Within r2SCAN + SOC, B2 ScAg (space group Pm-3m, No. 221) (remark: not checked against measurements) is found to have a total Fermi surface area, summed over both spins of 30.7 Å⁻², a ⟨vF⟩ of 5.78 ×10⁵ m/s and a g(EF), electronic density of states per atom at the Fermi level of 0.689 states/(eV atom). Within RPBE on r2SCAN geometries, an Ti atom occupying an Cu site in amorphous Cu50Ta50 (average over sites) (remark: not checked against measurements; a learned potential made the glass; only 2 sites gave a value) is found to have a substitution energy relative to bulk Ti and bulk Cu of 0.16 eV. The reaction Mo(PhEt)2 → Mo(PhEt)* + PhEt* (Mo(PhEt)2 = bis(ethylbenzene)molybdenum) at a full inhibitor layer of butanal (bound by butanal → C4H7O* + ½ H2; 5.9 per nm²) on bare Mo(110) (1.54 nm² cell) was studied in optB88-vdW//r2SCAN+rVV10 (remark: not checked against measurements; a surface atom is drawn up, over an unknown barrier; from a constrained structure, not a true saddle), where its energy of the transition state with respect to the separated reactants equals 7.69 eV, its surface reaction barrier starting from the adsorbed state equals 8.56 eV and its ΔE‡ shift of the TS level by the inhibitor (inhibited − uninhibited, best site on each) equals 10.61 eV. Within rev-vdW-DF2//r2SCAN+rVV10, the reaction O-H* + HfI4 → O-HfI3* + HI at a full inhibitor layer of aniline (bound by aniline + OH* → C6H6N* + H2O; 4.2 per nm²), less one molecule per cell, on a-HfO2 (6.7 OH/nm²) (A = 1.19 nm² per cell) (remark: not checked against measurements; one patch of a glass that a learned potential made) is found to have an energy of the transition state with respect to the separated reactants of 0.61 eV, a surface reaction barrier starting from the adsorbed state of 1.16 eV, a ΔE‡ shift of the TS level by the inhibitor (inhibited − uninhibited, best site on each) of 2.34 eV, an energy change of reaction from isolated reactants to adsorbed products of -0.04 eV and a ΔE, separated reactants → separated products of -0.69 eV. the gas-phase dissociative ionization e⁻ + SiCl2(NMe2)2 → SiCl(NMe2)2⁺ + Cl + 2 e⁻ was studied in B2GP-PLYP-D3(BJ)//ωB97X-D3(BJ) (remark: not checked against measurements), where its thermochemical threshold Eth(0 K) equals 10.58 eV. Within rev-vdW-DF2, splitting of CCHCHCCHO* into co-products CCHCHC* and HCO* on the (111) face of iridium (remark: not checked against measurements) is found to have a ΔrE for separately adsorbed species of -0.30 eV. gaseous Si(CF3)4 (name: tetrakis(trifluoromethyl)silane) was studied in ωB97M-V//ωB97X-D3(BJ) (remark: not checked against measurements; probably too low, as the hole spreads too widely), where its first vertical ionization energy equals 12.85 eV. Within r2SCAN+rVV10, Zn-substituted polar orthorhombic ZrO2 with Zn on 9.38% of cation sites and 4.69% of the O sites vacant to compensate it (0 GPa, Zr29Zn3O61 quasirandom supercell, single configuration) (remark: not checked against measurements) is found to have a calculated Eg (counting any defect levels) of 3.92 eV. Within HISS, a Si vacancy near the interface of HfO2/SiO2 on Si0.75Ge0.25(001) strained to Si (1.7 Å into the Si0.75Ge0.25 from interface 1, the upper (001) face of Si0.75Ge0.25 against SiO2, at a site bonded to 1 Ge + 3 Si) (remark: one site in one model; shallow levels aren't counted; a nearby site is lower; a lower state of another sort isn't counted; includes a wider rearrangement of the stack) is found to have an equilibrium charge state with EF = E_VBM of Si0.75Ge0.25 of 0.00 e and a q (EF at Si0.75Ge0.25 CBM) of -4 e. An O atom (bonded to 1 In, 1 Ga and 1 Zn; 2.89 Å from the defect) at interstitial H (charge +1; as a hydroxyl; nearest metals Zn at 2.3 Å, Zn at 2.4 Å, Zn at 2.8 Å, In at 2.9 Å and Zn at 2.9 Å) in a-InGaZnO (In:Ga:Zn = 4:2:3) was studied in r²SCAN (remark: not checked against measurements; a learned potential made the glass; without the cell's charged background, about 0.2 eV higher per unit of positive charge; with the core hole its sign may differ), where its ΔEB(O 1s, initial state) with respect to the pristine-film O average equals -0.12 eV and its O 1s binding energy shift without final-state effects, relative to the same atom in the absence of the defect equals -0.17 eV. an adlayer of dmap on Ni-terminated δ-Ni2Si(100) (axes b < a < c) (1.05 nm² cell, dmap: 1-dimethylamino-2-propoxide) was studied in optB88-vdW//rev-vdW-DF2 (remark: not checked against measurements), where its adlayer formation energy per adsorbate at 1.0 nm⁻², from CH4(g), H2O(g), NH3(g) and H2(g) equals 2.38 eV, its adlayer formation energy per adsorbate at 1.9 nm⁻², from CH4(g), H2O(g), NH3(g) and H2(g) equals 2.65 eV, its adlayer formation energy per adsorbate at 2.9 nm⁻², from CH4(g), H2O(g), NH3(g) and H2(g) equals 2.92 eV and its adlayer formation energy per adsorbate at 3.8 nm⁻², from CH4(g), H2O(g), NH3(g) and H2(g) equals 3.41 eV. S substituting for Si at the (111) coherent twin boundary in cubic silicon carbide (SiC) (space group F-43m, No. 216) (twinned by rotation, not reflection, net charge 0) was studied in r²SCAN (remark: not checked against measurements; a lower structure may be missing), where its E_seg at the site nearest the fault plane, negative for binding equals 0.104 eV, its segregation energy at the lowest-energy site near the fault (negative = bound) equals 0.010 eV and its Δγ per 1% of sites (dilute random solution estimate) equals 4.1 mJ/m².